DFT results

An O atom (bonded to 2 Ga and 1 Zn; 2.48 Å from the defect) at interstitial H (charge -1; as a hydroxyl; nearest metals Ga at 2.3 Å, In at 2.4 Å, Ga at 2.4 Å, Ga at 2.6 Å and In at 3.0 Å) in amorphous InGaZnO₄ was studied in r²SCAN (remark: not checked against measurements; a learned potential made the glass; metals trap two of the electrons, and in HSE06 such forms are almost never as stable as charge +1; includes a lasting rearrangement of the glass; without the cell's charged background, about 0.2 eV higher per unit of positive charge; with the core hole its sign may differ), where its O 1s binding energy shift without final-state effects, relative to the O average in the defect-free film equals -0.40 eV and its O 1s binding energy shift in the initial-state approximation, relative to the same atom without the defect equals -0.18 eV.